DFT results

When the reaction O-H* + HfCp2Cl2 → O-Hf(C5H5)2Cl* + HCl (HfCp2Cl2 = dichlorobis(cyclopentadienyl)hafnium) on amorphous HfO2 film surface with an areal OH density of 6.7/nm² (A = 1.19 nm² per cell) is calculated with HSE06-D3(BJ)//r2SCAN+rVV10 (remark: r2SCAN+rVV10 missed its lab check on barriers; one patch of a glass that a learned potential made), the transition-state energy relative to the adsorbed state is 0.90 eV and the ΔE‡ relative to the separated reactants is -0.80 eV.